{"compound": "alpha-titanium tribromide", "method": "HSE06", "calculated least direct gap [eV]": 2.58}
{"compound": "HoLuS3", "space_group": "#161", "method": "HSE06", "remark": "4f levels left out", "calculated least direct gap [eV]": 3.65}
{"compound": "KCaBi", "space_group": "P4/nmm", "method": "HSE06", "calculated least direct gap [eV]": 1.53, "density [g/cm³]": 3.88}
{"compound": "ZnCN2 (zinc cyanamide)", "space_group": "#122", "method": "HSE06", "calculated least direct gap [eV]": 5.30}
{"compound": "NaMn4O8", "space_group": "#12", "method": "r²SCAN+U", "calculated least direct gap [eV]": 0.46}
{"compound": "TlAgSe", "space_group": "#62", "method": "HSE06", "calculated least direct gap [eV]": 1.22}
{"compound": "enargite-type copper thiophosphate", "method": "HSE06", "calculated least direct gap [eV]": 2.42}
{"compound": "Cs2Re2Se5", "space_group": "#167", "method": "HSE06", "calculated least direct gap [eV]": 1.71}